First-principles data

crystal  space group  case  method  result
ScAlN2  P3m1  (11-20) surface, 5.0 Å film  HSE12  theoretical minimum direct band gap 3.139 eV
monoclinic SrIn2I4  C2/m  (100)-oriented surface, 18.2 Å film  HSE12  theoretical minimum direct band gap 3.491 eV
orthorhombic ordered InP0.2As0.8  Imm2  (010)-oriented surface, 10.7 Å film  GW (G0W0@r2SCAN)  theoretical minimum direct band gap 1.658 eV
monoclinic ZrSn2SSe5  Cm  -  HSE12s  theoretical minimum direct band gap 1.302 eV
orthorhombic Ge3C2  Imm2  (110)-oriented surface, 8.1 Å film  HISS+SOC  theoretical minimum direct band gap 0.790 eV
orthorhombic Si4C3Ge  Pmc2_1  (110)-oriented surface, 8.6 Å film  HSE12  theoretical minimum direct band gap 2.025 eV
chalcopyrite CdSnSb2  -  (110)-oriented surface, 9.2 Å film  HSE  theoretical minimum direct band gap 1.150 eV
rhombohedral MgCdHg2Te4  R3m  (11-20)-oriented surface, 9.2 Å film  HSE12  theoretical minimum direct band gap 2.046 eV
monoclinic HfTeSe4  C2/m  free-standing 2D crystal, 3 layers  HSE03+SOC  theoretical minimum direct band gap 0.936 eV; hole effective mass (harmonic mean over directions) 0.184 m_0
RbAgS3  -  thin (001)-oriented layer, about 10 Å thick (on the ordered crystal's own axes), with Te for the outermost S  HSE  theoretical minimum direct band gap 2.244 eV
hexagonal Na6AsBi  P-6m2  (11-20)-oriented surface, 10.5 Å film  r²SCAN  theoretical minimum direct band gap 0.453 eV
tetragonal CsNa2CuS2  I4/mmm  (100)-oriented surface, 9.9 Å film  HSE  theoretical minimum direct band gap 2.506 eV